| Crystal | Space group | System | Method | Remark | Result |
|---|---|---|---|---|---|
| Y8Zn2In | C2/m | - | r²SCAN | - | formation energy per atom -0.26 eV/atom |
| NbHf2CN2 | #107 | (110) slab, 11.2 Å thin film | rev-vdW-DF2 | doubtful: it includes the strain energy of another functional's geometry | surface energy per unit area 1.88 J m⁻² |
| AlAgPdHf | #216 | (110) slab, 13.6 Å thin film | optB86b-vdW | doubtful: it includes the strain energy of another functional's geometry | surface energy per unit area 1.65 J m⁻² |
| W3Ta | #71 | (100) slab, 9.5 Å thin film | PBEsol | - | vacuum work function 4.28 eV |
| Fe8TaZrHf2 | #156 | - | PBEsol | - | compression modulus 183 GPa |
| Sc2N | #141 | (001) slab, 9.5 Å thin film | r²SCAN | - | density of states within about 0.2 eV of the Fermi energy 0.988 states/eV per atom |
| ZrHf3O | #1 | substitutional P impurity at the O site (next to 5 Hf and 1 Zr), 1 in every 6 substituted | r²SCAN | doubtful | energy of substitution 4.35 eV |
| Sn3Si3C4Ge2 | Cm | - | PBEsol | - | density of states within about 0.4 eV of the Fermi energy 0.185 states/eV per atom |
| Co12MoNb2Ta | #107 | neutral Nb vacancy (site 1 of 2), 32-atom supercell | PBEsol | - | density of states within about 0.4 eV of the Fermi energy 1.163 states/eV per atom; spin polarisation of the electronic states near the Fermi level -31.13 %; total spin moment per cell 13.53 μ_B; largest on-site spin moment 0.915 μ_B |
| Ga2CuIr2MnTi2 | #115 | neutral Ti antisite on the Cu site, relative to the pure elements, supercell of 32 atoms | r²SCAN | - | ΔEf -0.29 eV |
| BiCa4Te2Br | #139 | substitutional As impurity at the Bi site, 1 in every 5 substituted | vdW-DF3-opt2 | doubtful: it includes the strain energy of another functional's geometry | energy of substitution -0.91 eV |
| Ti2Zr2C3N | #166 | (11-20) slab, 4.7 Å thin film | LDA | - | calculated band-gap energy 0.00 eV |
| ordered Ba0.5Sr0.25Ca0.25 | #99 | neutral Ba interstitial, 32-atom supercell | r²SCAN | - | density of states within about 0.4 eV of the Fermi energy 1.323 states/eV per atom |
| Sn5BaTe6 | #12 | - | rev-vdW-DF2 | doubtful | electron effective mass m* 0.13 m_e |
| InAg2Zr | #99 | neutral In antisite on the Zr site, relative to the pure elements, supercell of 32 atoms | r²SCAN | - | ΔEf 0.04 eV |
| MnRh2TeO8 | P2/m | neutral Rh vacancy, 24-atom cell | BEEF-vdW | - | density of states within about 0.4 eV of the Fermi energy 0.400 states/eV per atom; spin polarisation of the electronic states near the Fermi level 28.29 %; total spin moment per cell 3.082 μ_B; largest on-site spin moment 2.629 μ_B |